formula & symmetry & case & theory & result \\
\hline
Sc$_{4}$CuAuZnAl & R3m & (1,1) superlattice & HISS & density of states N(E) averaged over approximately E$_{F}$ ± 0.4 eV 0.463 states/eV per atom \\
Co3Ga & I4/mmm & - & GGA-PBEsol & density of states N(E) averaged over approximately E$_{F}$ ± 0.4 eV 1.321 states/eV per atom; degree of spin polarisation around E$_{F}$ -62.23 %; largest single-site spin moment (m$_{max}$) 1.542 μ_B \\
SnTeSe & P3m1 & (1,1) superlattice & LDA & density of states N(E) averaged over approximately E$_{F}$ ± 0.4 eV 0.557 states/eV per atom \\
FeCoPt6 & Fm-3m & 1 + 1 superlattice & LDA (VWN) & density of states N(E) averaged over approximately E$_{F}$ ± 0.4 eV 1.237 states/eV per atom; degree of spin polarisation around E$_{F}$ -40.34 %; largest single-site spin moment (m$_{max}$) 3.088 μ_B \\
TiAg & Pmma & - & MS2 & density of states N(E) averaged over approximately E$_{F}$ ± 0.4 eV 0.808 states/eV per atom; degree of spin polarisation around E$_{F}$ 11.70 %; largest single-site spin moment (m$_{max}$) 1.021 μ_B \\
Ca$_{2}$Pd$_{2}$Al$_{2}$SiGe & Pm & (1,1) superlattice & LDA & density of states N(E) averaged over approximately E$_{F}$ ± 0.4 eV 0.446 states/eV per atom \\
HfScGa4 & Pmma & 2 + 2 superlattice & TM & density of states N(E) averaged over approximately E$_{F}$ ± 0.4 eV 0.326 states/eV per atom \\
CaRhO & P4$_{2}$/mmc & - & optB88-vdW & density of states N(E) averaged over approximately E$_{F}$ ± 0.4 eV 0.676 states/eV per atom \\
MgCdCo$_{2}$Ni$_{2}$In$_{2}$ & P-4m2 & (1,1) superlattice & r²SCAN & density of states N(E) averaged over approximately E$_{F}$ ± 0.4 eV 0.495 states/eV per atom; degree of spin polarisation around E$_{F}$ -21.61 %; largest single-site spin moment (m$_{max}$) 1.551 μ_B \\
hcp Au & P6$_{3}$/mmc & - & r2SCAN-L & density of states N(E) averaged over approximately E$_{F}$ ± 0.4 eV 0.291 states/eV per atom \\
Ti$_{6}$SnPb & Pm-3 & (1,1) superlattice & GGA-PBEsol & density of states N(E) averaged over approximately E$_{F}$ ± 0.4 eV 1.489 states/eV per atom; highest zone-center phonon frequency of the computed cell 311.4 1/cm \\
TaCo$_{4}$Cu & F-43m & - & r²SCAN & density of states N(E) averaged over approximately E$_{F}$ ± 0.4 eV 0.942 states/eV per atom; degree of spin polarisation around E$_{F}$ -52.06 %; largest single-site spin moment (m$_{max}$) 1.597 μ_B \\